Simulation summary

Li2VNbS6 (lithium vanadium niobium sulfide) in No. 148 / SevenNet-l3i5 (machine-learned potential) / elastic constant C44 41.81 GPa
Al3As2Sb in I-4m2 / PET-MAD-S 1.6 (machine-learned potential) / elastic constant C44 46.76 GPa / Poisson's ratio (Hill average) 0.259 / Vickers hardness (empirical estimate) 5.310 GPa / longitudinal speed of sound in a polycrystal 5.268 km/s / transverse speed of sound in a polycrystal 3.003 km/s / elastic Debye temperature 339.7 K
Sr2TiPbO6 (strontium titanium lead oxide) in No. 123 / SevenNet-l3i5 (machine-learned potential) / elastic constant C44 65.26 GPa
Ta in Im-3m / PW91 / elastic constant C44 70.78 GPa / Poisson's ratio (Hill average) 0.356 / longitudinal speed of sound in a polycrystal 4.118 km/s / transverse speed of sound in a polycrystal 1.947 km/s / elastic Debye temperature 247.6 K [experimental value: C44 82 GPa (single crystal, 300 K), Poisson's ratio 0.342 (bcc, 298 K), longitudinal speed of sound 4.15 km/s (ultrasonic), transverse speed of sound 2036 m/s (293 K), Debye temperature 245 K (bcc, calorimetric, approximate)]